Formula, Case, Functional, Remark, Normal stress (at 15% strain) [GPa], Normal stress (at 18% strain) [GPa], Normal stress (at 21% strain) [GPa], Normal stress (at 21.75% strain) [GPa]
interstitial O at the Σ5 (310)[001] symmetric tilt grain boundary in fcc Cu, "one O atom per 0.20 nm² of boundary, pulled along its normal at 0 K with the lateral lattice held, 40-site bicrystal 3.6 Å across at its narrowest with boundaries 12 Å apart, strain counted from the clean bicrystal's length, tension positive", r²SCAN, "a rearranged structure's, as it has already given way in part", 9.9, 10.6, 11.8, 12.2